Within r2SCAN, a neutral O interstitial in BaCaGa (P4/nmm) (24-atom cell) is found to have a largest displacement of a host atom of 0.179 angstrom.